DFT results

digallium pentatelluride (Ga2Te5) in Cc, monoclinic was studied in r2SCAN and r2SCAN+rVV10 (remark: signs depend on the cell's orientation), where its linear EO (Pockels) coefficient r33 equals -11.4 pm/V, its linear EO (Pockels) coefficient r13 equals -2.73 pm/V, its linear EO (Pockels) coefficient r51 equals -1.82 pm/V, its linear EO (Pockels) coefficient r11 equals 1.40 pm/V, its linear EO (Pockels) coefficient r31 equals 0.56 pm/V and its linear EO (Pockels) coefficient r42 equals -0.54 pm/V.